Computed values

We ran HSE06 on YPt2Si2 [I4/mmm] (remark: not checked against measurements; the lattice has imaginary phonons at 295 K in one or more functionals) and found that its combined area of the spin-up and spin-down Fermi surfaces is 27.1 Å⁻², its ⟨vF⟩ is 7.01 ×10⁵ m/s and its N(EF) is 0.475 states/(eV atom). When delafossite platinum cobaltate is calculated with PBEsol (remark: not checked against measurements), the combined area of the spin-up and spin-down Fermi surfaces is 14.9 Å⁻², the ⟨vF⟩ is 9.05 ×10⁵ m/s and the N(EF) is 0.122 states/(eV atom).